First-principles data

| Formula | Space group | System | Functional | Remark | Calculated electronic band gap [eV] |
|---|---|---|---|---|---|
| Cu3AsSeS3 | Amm2 | - | GGA-PBEsol | - | 0.0 |
| C6H3F3 | C2/c | at 3 GPa | r²SCAN+D3(BJ) | - | 4.6 |
| B1 C1 Mn4 | P4/mbm | - | GGA-PBEsol | - | 0.0 |
| Se1 Te2 Zn3 | C222 | +0.75% equibiaxial strain in (001) | r²SCAN | - | 0.8 |
| CS2 | P42/mnm | at 2 GPa | HSE06+D3 | - | 3.4 |
| Al2 C1 Cr5 N2 | R-3m | spin-polarized, FM | r²SCAN | - | 0.0 |
| As1 Cd1 Na1 O4 | I-4 | - | HSEsol | - | 4.1 |
| Ni-Ag-Al compound Ni2AgAl5 | Imm2 | - | GGA-PBEsol | - | 0.0 |
| silver aluminum gallium telluride (Ag4AlGa3Te8) | C2 | - | SCAN | - | 0.7 |
| C14H24Sn2 | C2/m | in the unit cell of C14H24Ge2 | HSE06+D3 | - | 5.6 |
| C6H6N4O2 | P-1 | under 6 GPa pressure | DD-r²SCANH | - | 5.1 |
| monosilane | C2/c | under 6 GPa pressure | r²SCAN0 | - | 6.3 |
| hafnium tin platinum sulfide (HfSn2PtS8) | P3m1 | +1.2% equibiaxial strain in (0001) | TM | - | 0.9 |
| InGa2TeSe2 | P3m1 | -1% biaxial strain in the (0001) plane | HSE06+D3 | - | 1.2 |
| Ba-Pd-Cd compound BaPd2Cd | Pmmn | in the unit cell of BaPd2Ga | AM05 | - | 0.0 |
| Ag2 Cd1 S1 Sn1 Te3 | Cm | Cm ordering, 50% unlike pairs | GW (G0W0 from HSE06) | - | 0.8 |
| C10H6O2 | P-1 | - | HSE06+D3 | - | 3.8 |
| C24H15F6O8NS8 | P-1 | - | revM06 | - | 2.0 |
| cobalt ruthenium nickel silicide (CoRuNiSi6) | P3m1 | - | SCAN | - | 0.0 |
| Hf-Zr-Ru-Ir compound Hf3Zr3Ru4Ir2 | P4/mmm | - | HSEsol | - | 0.0 |
| Mn-Fe-Co-Ni compound Mn3Fe3Co2Ni2 | P4mm | -1.5% equibiaxial strain in (001) | GGA-PBEsol | doubtful | 0.0 |
| C3H5N9 | P-1 | - | r²SCAN+D3(BJ) | - | 3.5 |
| Pb7SSe5Te | R3m | +3% uniaxial strain along [0001] | GGA-PBEsol | doubtful: the gap is so narrow that the bands may be crossed or inverted | 0.0 |
| Fe-Ga-Tl compound Fe6GaTl | P4/mmm | - | HSE | doubtful: it relaxed to a cell whose proportions differ from the given one's by over 8% | 0.0 |